{"compound": "cadmium metasilicate", "space_group": "C2/m", "system": "biaxially strained by -3% in the (100) plane", "method": "PBE", "lattice constant a [Å]": 15.53, "lattice constant b [Å]": 2.905, "lattice constant c [Å]": 5.890, "density [g/cm³]": 4.717, "mean distance to the nearest neighbour [Å]": 1.749, "shortest distance from Cd to its first shell of neighbours [Å]": 2.171, "experiment": "unstrained CdSiO3 (monoclinic, P21/c): density = 5.1 g/cm³ (298 K)"}
{"compound": "InAuO2", "space_group": "R-3m", "method": "MACE-MPA-0 (machine-learned potential)", "bulk modulus [GPa]": 108}
{"compound": "AlGa3O6", "space_group": "Cm", "method": "LDA", "electron effective mass [m_e]": 0.26}
{"compound": "Cd2Hg2O3S", "space_group": "P4/mmm", "method": "MACE-MPA-0 (machine-learned potential)", "lowest optical phonon at the zone centre (negative if imaginary) [cm⁻¹]": -70.18}
{"compound": "GaB3N2P2", "space_group": "Pmm2", "method": "LDA", "volume [Å³/atom]": 12.8}
{"compound": "LiSbTe2", "space_group": "P-3m1", "system": "uniaxial strain ε = -1% along [0001]", "method": "PBEsol", "energy relative to the unstrained cell [meV/atom]": 0.375, "uniaxial stress, positive in tension [GPa]": -0.410}
{"compound": "Hf2S3Se", "space_group": "P3m1", "system": "under an applied pressure of 2 GPa", "method": "HSEsol", "calculated smallest direct gap [eV]": 2.089}
{"compound": "Hf3WGe3Si5", "space_group": "P2", "method": "PET-OMAD-S (machine-learned potential)", "formation energy [eV/atom]": -0.46}
{"compound": "WSnO5", "space_group": "Pm", "method": "PET-MAD-S 1.6 (machine-learned potential)", "volume [Å³/atom]": 13.4}
{"compound": "AlNiLa2O6", "space_group": "P4/mmm", "method": "vdW-DF-C09", "density of states within about 0.2 eV of the Fermi level [states/eV per atom]": 0.102, "spin polarisation near the Fermi level [%]": 0.80}
{"compound": "niobium arsenide", "space_group": "I41md", "method": "LAK", "lowest optical phonon at the zone centre (negative if imaginary) [cm⁻¹]": 145.2}
{"compound": "HgSnTeSe", "system": "2D slab, +1.5% in-plane uniaxial strain perpendicular to the shortest lattice vector", "method": "PBE", "transverse strain in the plane [%]": -0.427}
{"compound": "Ga6AsSb5", "space_group": "Cm", "method": "PBEsol", "volume [Å³/atom]": 27.5}
{"compound": "CrCaF4", "space_group": "I4/mcm", "system": "in the ferromagnetic phase", "method": "r²SCAN", "remark": "doubtful: it includes the strain energy of another functional's geometry", "formation energy [eV/atom]": -3.50}
{"compound": "Cs4FeGe2O7", "space_group": "P-1", "method": "PBE+U", "formation energy [eV/atom]": -1.98}
{"compound": "Fe2BiTiO6", "space_group": "R3", "system": "under an applied pressure of 6 GPa", "method": "SCAN", "calculated band gap [eV]": 0.00}